DFT results

With rev-vdW-DF2, we obtain for an ordered monolayer of C6H6O (R-OH → RO* + H*, R = phenyl, H* on a surface anion) on clean RuO2(110) surface (molecular coverage 2.55 nm⁻², 1 per periodic cell) (remark: this kind of calculation missed its lab check; r2SCAN+rVV10's magnetism here may be an artefact; without spin, though the layer may be magnetic) a SAM thickness (uncoated surface's top atom to molecules' top atom, H atoms excluded) of 2.8 Å.
Calculations on Fe_Ga–N_O in beta-gallia (charge +1, spin 5/2, on the Ga site with 6 O at a mean 2.00 Å and the O site with 3 Ga at a mean 1.87 Å, about Cs symmetry, nucleus: O with 3 Ga at 1.87 to 2.09 Å and 1 Fe at 2.01 Å, 2.01 Å from the atom with the most spin) with DD-PBE0 on HSE06 geometries yield an isotropic ¹⁷O HFCC of -10.7 MHz, an electron–nuclear dipolar coupling constant T for ¹⁷O (A∥ = A_iso + 2T) of -3.19 MHz, a ¹⁷O NQCC of -2.59 MHz and a spin-up minus spin-down electron count in the atom's Voronoi cell of 0.103 electrons.
Calculations on Y on Al's site next to a vacancy of O in α-Al2O3 (R-3c) (charge +2, atom: Y with 8 O at 2.08 to 3.03 Å, part of the defect) with r2SCAN ΔSCF (remark: such values missed their lab check, which had only other elements) yield an Y 3d BE shift referenced to the yttrium-on-aluminum defect with charge 0 of 2.14 eV, an Y 3d initial-state CLS vs. Y_Al (q = 0) of 2.36 eV and a core-hole screening contribution to the Y 3d binding-energy shift with respect to substitutional Y_Al with charge 0 of -0.22 eV.
With RPBE on r2SCAN geometries, we obtain for vanadium diffusion via vacancies in tantalum diboride (TaB2) (P6/mmm) (substitutional on the Ta site, paired with V_Ta) a V magnetic moment in the lowest-energy configuration of 0.65 Bohr magnetons.
With r²SCAN, we obtain for an In atom (bonded to 6 O; to 5 O without the defect; 3.31 Å from the defect) at an O vacancy with one H 3.4 Å away (charge -1; as H on metal; the missing O was bonded to 2 In, 1 Ga and 1 Zn; the metals nearest to the vacant site are In at 1.9 Å, In at 1.9 Å, In at 2.5 Å, Zn at 2.5 Å and Ga at 3.3 Å) in amorphous In-Ga-Zn-O (In:Ga:Zn = 3:1:1) (remark: such values missed their lab check, which had only other elements; a learned potential made the glass; metals trap two of the electrons, and in HSE06 such forms are almost never as stable as charge +1) a ¹¹⁵In quadrupole coupling C_Q (eQV_zz/h) of -124 MHz and a η_Q of 0.34.
Calculations on the O atom (of those within 4 Å) whose 1s level changes most at an O vacancy holding one H (charge +1) in amorphous In-Ga-Zn-O (In:Ga:Zn = 2:1:3) with r2SCAN ΔSCF (remark: not checked against measurements; a learned potential made the glass; some sites include a lasting rearrangement of the glass) yield a 1-standard-deviation spread of the O 1s XPS chemical shift over 21 sites of 0.39 eV.
Calculations on one impact of a neutral 25 eV H atom on α-quartz SiO2(0001), bare and closed by Si–O–Si bridges (incident along the normal, aimed at a point 0.1 Å from the highest Si atom, on a line that passes 1.57 Å from O at the top and 1.51 Å from O 0.1 Å below the top, slab at 0 K, depths below the host's highest atom, negative above it) with r2SCAN molecular dynamics (remark: the pseudopotentials make the closest collision's repulsion too low; one trajectory, not a mean) yield a projectile depth position (t = 5.8 fs) of -0.77 Å, a projectile depth position (t = 6.8 fs) of -1.36 Å, a projectile depth position (t = 7.7 fs) of -1.95 Å and a projectile depth position (t = 8.7 fs) of -2.54 Å.
Calculations on Ti on Hf's site next to interstitial O in monoclinic HfO2 (P21/c) (charge -1, spin 1/2, about C1 symmetry, nucleus: O with 3 Hf at 2.05 to 2.10 Å, 4.43 Å from the atom with the most spin) with PBEsol on HSE06 geometries (remark: this charge is never the stable one; the sign means little, as η is near 1) yield a ¹⁷O NQCC of -0.62 MHz.